First-principles data

At the WC level, a (010)-oriented BiSbSeTe2 surface in Cm, #8 (slab thickness = 4.2 Å) shows an electron affinity of 3.39 eV.
According to DFT-PBE, a (110) thin film of AgSc (thickness of about 7 Å, with substitution of the outermost Sc by Zn) has a work function of 4.11 eV.
According to DFT-PBE, a (110)-oriented HgRu2Si surface in P4/mmm, #123 (slab thickness = 6.2 Å) (remark: doubtful: it includes the strain energy of another functional's geometry) has a surface energy of 1.34 J/m2.
At the DFT-r2SCAN level, Hf_{Ti} in ordered Zr0.5Ti0.5N in R-3m, #166 (Hf doping level: 25%) shows a density of states within about 0.4 eV of the Fermi level of 0.357 states/eV per atom.